Simulation summary

Task: estimate the MN15-L result for Mg2ZrN2 (P-3m1) (-2% uniaxial strain along [0001]).
Answer: DOS near EF (about ±0.2 eV) 0.226 states/eV per atom

Q: What does r2SCAN give for Sc4AlGaN2 (P-6m2) (on the lattice of Sc4InGaN2)?
A: The DOS near EF (about ±0.2 eV) is 0.533 states/eV per atom.

Task: estimate the WC result for tetragonal SrCuO2 (ε = +2.25% along [100], all other strain components zero).
Answer: DOS near EF (about ±0.2 eV) 0.184 states/eV per atom and average electron speed at the Fermi level 6.651 10⁵ m/s

Q: What does LDA give for monoclinic Ti4AsSbBi2 (P2/m)?
A: The DOS near EF (about ±0.2 eV) is 0.657 states/eV per atom.

Q: What does PBEsol give for RuCoGaGe (F-43m)?
A: The DOS near EF (about ±0.2 eV) is 0.454 states/eV per atom, the average electron speed at the Fermi level is 3.111 10⁵ m/s, the Voigt–Reuss–Hill shear modulus is 54.24 GPa, the Young's modulus E in the Hill approximation is 149.9 GPa, the C11 is 306.7 GPa and the C12 is 164.0 GPa.

Q: What does rev-vdW-DF2 give for tetragonal ScTiP2 (P4/mmm)?
A: The DOS near EF (about ±0.2 eV) is 0.492 states/eV per atom and the average electron speed at the Fermi level is 4.831 10⁵ m/s.

Task: estimate the rMS-RPBEl result for Nb3N (P-6m2).
Answer: DOS near EF (about ±0.2 eV) 0.720 states/eV per atom and average electron speed at the Fermi level 3.995 10⁵ m/s

Task: estimate the HSE03 result for cubic CaCu4In (F-43m).
Answer: DOS near EF (about ±0.2 eV) 0.412 states/eV per atom

Task: estimate the r2SCAN result for LaAgMgAl4 (P4/mmm) (on the lattice of LaAgMgIn4).
Answer: DOS near EF (about ±0.2 eV) 0.471 states/eV per atom

Q: What does WC give for cubic MgYAuGa (F-43m) (remark: doubtful)?
A: The DOS near EF (about ±0.2 eV) is 0.335 states/eV per atom and the average electron speed at the Fermi level is 8.342 10⁵ m/s.

Q: What does r2SCAN give for rhombohedral AlB4P5 (R3m)?
A: The DOS near EF (about ±0.2 eV) is 0.056 states/eV per atom.

Task: estimate the mBEEF result for rhombohedral In4AlPSb4 (R3m).
Answer: DOS near EF (about ±0.2 eV) 0.029 states/eV per atom

Task: estimate the AM05 result for MgHgS2 (I41/amd).
Answer: DOS near EF (about ±0.2 eV) 0.145 states/eV per atom

Q: What does vdW-DF3-opt1 give for trigonal PtZn2 (P-3m1)?
A: The DOS near EF (about ±0.2 eV) is 0.417 states/eV per atom.

Task: estimate the PBEsol result for cubic AgTeF6 (Fm-3m) (+0.8% biaxial strain parallel to (111)).
Answer: DOS near EF (about ±0.2 eV) 0.162 states/eV per atom, strain energy Es 0.183 meV per atom and average in-plane stress (tensile positive) 0.188 GPa

Q: What does BEEF-vdW give for hexagonal CaAg3Si2 (P6/mmm) (same cell size and shape as CaAg3Ga2)?
A: The DOS near EF (about ±0.2 eV) is 0.444 states/eV per atom.